H interstitial in an amorphous Sn-Zn mixed oxide (Sn:Zn = 1:2 by moles of metal) (sample #3, 154 atoms) was studied in HSE06 (remark: a learned potential made the glass; not checked against measurements; the RPA puts such levels lower in energy), where its transition level below conduction band (+1/-1, between each charge's most stable site, counting only the hydride at -1) equals -0.79 eV and its transition level below conduction band (+1/-1, between each charge's most stable site) equals -0.27 eV.